DFT results

* Si at the Σ9 (114)[1-10] symmetric tilt grain boundary in bcc W, substituting for W 2.0 Å from the boundary plane, one solute atom per 0.85 nm²: DFT-r2SCAN (remark: this method missed its lab check) E_seg vs. substitutional solute in bulk W (E_seg < 0: segregation favored) -0.57 eV